{"formula": "GaGeN3Zn", "sg": "P21", "xc": "r²SCAN", "r2SCAN-BTE κ_l ∥ a at 300 K [W/(m·K)]": 69.43, "lattice thermal cond. κ_latt ∥ b (T = 300 K, r2SCAN, Boltzmann eq.) [W/(m·K)]": 79.14, "c-axis lattice thermal conductivity at 300 K from the Boltzmann transport equation with r2SCAN [W/(m·K)]": 64.22, "Λ_50 at 300 K (phonon BTE, r2SCAN) [nm]": 579.1, "average lattice thermal conductivity κ_L at 300 K without isotope scattering (Boltzmann transport equation, r2SCAN) [W/(m·K)]": 76.38, "four-phonon contribution to the total scattering rate of heat-carrying phonons at 300 K (BTE, r2SCAN) [%]": 3.3}
{"formula": "In8O8Sn(110) slab", "sg": "Fm-3m", "xc": "r²SCAN", "work function φ [eV]": 4.5}
{"formula": "As4Br2Cl4F7K3O(111) slab", "sg": "P1", "xc": "r²SCAN", "surface energy σ [J/m²]": 0.1}
{"formula": "ordered In0.5Al0.5F3", "sg": "P312", "case": "temperature: 300", "xc": "HSE", "lattice thermal conductivity (LTC) along the highest-LTC direction, HSE06-BTE, 300 K [W/(m·K)]": 13.91, "mean phonon thermal conductivity κ_ph at 300 K for isotopically pure material (Boltzmann transport, HSE06) [W/(m·K)]": 10.00, "HSE06-BTE ratio of four-phonon to total scattering for heat-conducting modes at T = 300 K [%]": 10.1, "phonon mean free path at 50% cumulative lattice thermal conductivity at 300 K (BTE, HSE06) [nm]": 44.3, "BTE-calculated a-axis lattice thermal conductivity κ_L at T = 300 K at the HSE06 level [W/(m·K)]": 8.04, "κ_lat along the b axis at 300 K from the phonon Boltzmann equation in HSE06 [W/(m·K)]": 8.04}
{"formula": "Ga2PtTe7V2", "sg": "P3m1", "case": "temperature: 300", "xc": "r2SCAN+D4", "remark": "without scattering by spins", "maximum over directions of the lattice thermal conductivity (LTC) at 300 K using r²SCAN with a dispersion correction [W/(m·K)]": 15.3, "average lattice thermal conductivity κ_L at 300 K without isotope scattering (Boltzmann transport equation, r2SCAN) [W/(m·K)]": 10.97, "r2SCAN-BTE κ_l ∥ a at 300 K [W/(m·K)]": 15.33, "lattice thermal cond. κ_latt ∥ b (T = 300 K, r2SCAN, Boltzmann eq.) [W/(m·K)]": 15.33, "c-axis lattice thermal conductivity at 300 K from the Boltzmann transport equation with r2SCAN [W/(m·K)]": 0.87}
{"formula": "LiCuAs", "sg": "F-43m", "case": "(331) surface", "xc": "GGA-PBEsol", "surface energy σ [J/m²]": 0.9}
{"formula": "In3Ir2RhZr3", "sg": "P-62m", "xc": "r²SCAN", "remark": "the magnetic order is undecided", "net magnetization [Bohr magnetons per atom]": 0.0}
{"formula": "CoNi2Si6(132) slab", "sg": "Immm", "case": "no spin", "xc": "r²SCAN", "surface energy σ [J/m²]": 1.6}
{"formula": "ScGa2", "sg": "Imma", "case": "(112) surface", "xc": "r²SCAN", "surface energy σ [J/m²]": 1.1}
{"formula": "GaAlI4", "sg": "P212121", "xc": "r²SCAN", "elastic shear modulus [GPa]": 3, "Young's modulus (Y) [GPa]": 7}
{"formula": "SnBi2Sb2", "sg": "P3m1", "case": "(01-15) surface", "xc": "r2SCAN+rVV10", "surface energy σ [J/m²]": 0.5}
{"formula": "CuO4Pd3", "sg": "Fmmm", "xc": "r2SCAN+U", "largest site-resolved magnetic moment [μ_B]": 0.58, "saturation magnetic polarisation J_s [T]": 0.00, "spin polarization ratio at the Fermi energy (absolute value) [%]": 0.00, "energy of the lowest non-ferromagnetic order relative to the ferromagnetic state [meV per magnetic atom]": -6.9}
{"formula": "N2Nb2Sc", "sg": "R-3m", "xc": "r2SCAN+D4", "formation energy per atom [eV per atom]": -1.5}
{"formula": "Au2MgO4(110) slab", "sg": "I41", "xc": "r²SCAN", "surface energy σ [J/m²]": 1.5}
{"formula": "rutile vanadium dioxide", "sg": "P42/mnm", "xc": "SCAN", "net magnetization [Bohr magnetons per atom]": 0.3}
{"formula": "ScHfC2", "sg": "R-3m", "xc": "GGA-PBEsol", "elastic shear modulus [GPa]": 130, "Young's modulus (Y) [GPa]": 321}
{"formula": "B2BeO4", "sg": "R-3", "xc": "r²SCAN", "mean linear thermal expansion coefficient at 300 K within the full quasi-harmonic approximation (r2SCAN) [ppm/K]": 2.8, "percentage of the positive CTE contribution offset by negative-Grüneisen modes at 300 K (r2SCAN) [%]": 0.00}
{"formula": "MgNb4O10", "sg": "P1", "xc": "HSE", "calculated energy band gap [eV]": 1.3}
{"formula": "CuCdMnPtO6", "sg": "Pmma", "xc": "r2SCAN+rVV10", "elastic shear modulus [GPa]": 70, "Young's modulus (Y) [GPa]": 190}
{"formula": "LaMg2N4Nb", "sg": "Pnma", "xc": "a fit to the RPA's screening (on r2SCAN's bands)", "inverse screening length [Å⁻¹]": 1.33}
{"formula": "Bi2Cs2PbSn", "sg": "P212121", "xc": "r²SCAN", "average volume per atom [A^3/atom]": 48}
{"formula": "Ag2BeSiTe4", "sg": "I-42m", "xc": "HSE06+D3", "formation energy per atom [eV per atom]": -0.1}
{"formula": "AlCrN4O2P2", "sg": "Cm", "xc": "r²SCAN", "formation energy per atom [eV per atom]": -1.4}
{"formula": "anti-Ruddlesden-Popper I2Na4O", "xc": "r2SCAN+rVV10", "orientation-averaged dn/dp [10⁻³ per GPa]": 12.42, "maximum stress-optic constant C [per TPa]": 4.42, "highest AO figure of merit for longitudinal acoustic waves [10⁻¹⁵ s³/kg]": 3.99, "maximum Brillouin figure of merit n⁷p²/(ρv) [10⁻⁹ m² s/kg]": 88.0}